First-principles data

Formula & Case & Theory & Remark & Lower bound on the orders of magnitude by which uptake is faster on Cu(111) than on SiO$_{2}$ at 150 °C & Lower bound on the orders of magnitude by which uptake is faster on Cu(111) than on SiO$_{2}$ at 250 °C & Lower bound on the orders of magnitude by which uptake is faster on Cu(111) than on SiO$_{2}$ at 350 °C & Upper end of the range of log10(rate on Cu(111) / rate on SiO$_{2}$) for uptake at 150 °C & Upper end of the range of log10(rate on Cu(111) / rate on SiO$_{2}$) for uptake at 250 °C & Upper end of the range of log10(rate on Cu(111) / rate on SiO$_{2}$) for uptake at 350 °C \\
\hline
bare Cu(111) as against amorphous SiO$_{2}$ with 4.1 × 10¹⁴ OH/cm² & initial uptake of trichloro(cyclopentadienyl)hafnium after the inhibitor aniline (100 Pa; a layer with a one-molecule gap in each cell wherever it stays), precursor at 10 Pa & transition-state theory on rev-vdW-DF2//r²SCAN+rVV10 (no better than guessing on published processes) & this method missed its lab check on sticking probabilities; first steps on ideal surfaces, not a film's selectivity; one patch of a glass that a learned potential made; the limits are for a further step that takes 1 s or no time; the slab has a lower form; this approach missed its lab check on selectivity; uptake on Cu(111) may be too low; uptake on SiO2 may be too low & -7.4 & -8.1 & -8.6 & 2.1 & 2.4 & 2.3 \\